Ge2As2Te5 (P-3m1, No. 164)
functional: r²SCAN+rVV10
density: 6.31 g/cm³
energy above competing phases: 30 meV/atom
cohesive energy: 2.98 eV/atom
experiment: density 6.3 g/cm³ (trigonal, X-ray density)

HfMnCsAsS2 (Cmcm, No. 63)
functional: r²SCAN+rVV10
density: 5.49 g/cm³
cohesive energy: 4.67 eV/atom

Sb2S3 (antimony(III) sulfide) (P21/m, No. 11)
functional: r²SCAN+rVV10
density: 4.15 g/cm³
energy above competing phases: 44 meV/atom
cohesive energy: 3.24 eV/atom
experiment: Sb2S3 (Pnma): density 4.6 g/cm³ (293 K), cohesive energy 3.12 eV per atom (heats of formation)

Cr2KCsTe4 (R-3m, No. 166)
functional: r2SCAN meta-GGA
density: 5.22 g/cm³
energy above competing phases: -1 meV/atom
cohesive energy: 3.00 eV/atom

AcCdInO4 (P21/c)
functional: r2SCAN meta-GGA
density: 8.36 g/cm³
energy above competing phases: 72 meV/atom
cohesive energy: 4.90 eV/atom

1T-chromium ditelluride (P-3m1, No. 164)
functional: r²SCAN+rVV10
density: 6.54 g/cm³
energy above competing phases: 18 meV/atom
cohesive energy: 3.28 eV/atom
states at Fermi level: 0.43 per eV per atom

Ca3WO6 (tricalcium tungstate) (R-3, No. 148)
functional: r²SCAN+U
density: 4.79 g/cm³

CrLiGe2O6 (C2/c, No. 15)
functional: r²SCAN+U
density: 4.71 g/cm³
energy above competing phases: 30 meV/atom

LaYB4C4 (P4/m)
functional: r2SCAN meta-GGA
density: 4.84 g/cm³
energy above competing phases: 21 meV/atom
cohesive energy: 6.84 eV/atom
states at Fermi level: 0.18 per eV per atom

TiFe7Si2 (R-3m)
functional: r²SCAN+rVV10
density: 7.38 g/cm³
cohesive energy: 5.16 eV/atom
states at Fermi level: 0.42 per eV per atom

Be17Mn2 (R-3m, No. 166)
functional: r2SCAN meta-GGA
density: 2.72 g/cm³
energy above competing phases: -10 meV/atom
cohesive energy: 3.83 eV/atom
states at Fermi level: 0.12 per eV per atom

BiBr3 (bismuth tribromide) (P21/c, No. 14)
functional: r²SCAN+D4
density: 5.70 g/cm³
energy above competing phases: 25 meV/atom
experiment: density 5.6 g/cm³ (printed as specific gravity)